According to r2SCAN on HSE06 geometries, a H interstitial defect (Hᵢ) in h-boron nitride (at the measured lattice, charge 0, spin 1/2, about C3v symmetry, nucleus: B with 1 H at 1.37 Å and 3 N at 1.48 Å, 1.37 Å from the atom with the most spin) (remark: this charge is never the stable one; in a test radical the isotropic part was over 25% off the all-electron value) has an isotropic ¹¹B hyperfine coupling a of -27.2 MHz and an axial ¹¹B hyperfine coupling b (A∥ = a + 2b) of 8.05 MHz.